Computed values

[evGW0] rhombohedral NaSbSe2 in R-3m: calculated VBM–CBM gap = 1.31 eV; vs experiment: NaSbSe2 (Fm-3m): band gap 1.3 eV (298 K, approximate)